Calculated properties

When P substituting for N (site 1 of 3) in Mg2TiSiN4 [Pmn21] (1 in 16) is calculated with MACE-MPA-0 (machine-learned potential), the energy of substitution is 3.14 eV.

When a potassium-for-barium substitution in BaMgAu [P-6m2, hexagonal] (1 in 8) is calculated with vdW-DF3-opt2 (remark: doubtful: it includes the strain energy of another functional's geometry), the energy of substitution is 0.74 eV.